Calculated properties

Calculations on O vacancy in the vicinity of the a-InGaZnO4/a-SiO2 interface (distance to interface 1 = 2.2 Å, in a-InGaZnO4, nearest neighbors 1 × Ga, 1 × In, 1 × Zn) with r2SCAN (remark: one site in one model; a metastable level in HSE06; the glass itself may hold the carrier; the same calculation in HSE06 missed its lab check) yield a Fermi level above the amorphous InGaZnO4 VBM at which charge states +1 and 0 have equal formation energy of 0.99 eV.
Calculations on an O vacancy with added S near the interface of amorphous Al2O3 on amorphous InGaZnO4 (0.4 Å into the amorphous Al2O3 from interface 2) with HSE06 (remark: one site in one model; includes a wider rearrangement of the stack; its depth differs with its charge; this method missed its lab check) yield a Fermi level above the amorphous InGaZnO4 VBM at which charge states +4 and +2 have equal formation energy of 1.27 eV.